r2SCAN meta-GGA gives CuCoCa2N2 (Pmmm, orthorhombic) a lattice constant a of 3.539 Å, a lattice constant b of 3.693 Å and a lattice constant c of 6.899 Å.

r2SCAN meta-GGA gives Sn2CaSrTe4 (P2/m, monoclinic) a lattice constant a of 7.930 Å, a lattice constant b of 4.577 Å and a lattice constant c of 7.989 Å.

r2SCAN meta-GGA gives TlHF2 (I4/mcm, tetragonal) a formation energy of -1.83 eV per atom.

r2SCAN meta-GGA predicts that the neutral Mo vacancy in AlMoTi2 (P4/mmm, tetragonal) (32 atoms per supercell) has a density of states within about 0.4 eV of the Fermi level of 0.728 states/eV per atom.

r2SCAN meta-GGA predicts that Pt2RhCo5V4 (Cm, monoclinic) has a density of states within about 0.4 eV of the Fermi level of 0.992 states/eV per atom and an energy of mixing from V2Rh3Pt and V2Co3Pt in the Cmmm structure of 7.722 meV/atom.

CAM-B3LYP predicts that a substitutional Bi impurity at the Se site (site 2 of 5) in ordered HfS0.75Se1.25 (Pm, monoclinic) (1 of 10 replaced) (remark: doubtful: the step to a band edge, which was taken from another method's bands, may not hold here) has a computed gap between filled and empty levels of 0.000 eV.

r2SCAN+SOC predicts that the (001) surface of Pb2CdS3 (Cmcm) (8.7 Å film) has an ionization potential of 4.81 eV.

GGA-PBEsol gives FeScLa2O6 (P-1, triclinic) (remark: not the ground state) a lattice constant a of 5.582 Å, a lattice constant b of 5.596 Å and a lattice constant c of 5.632 Å.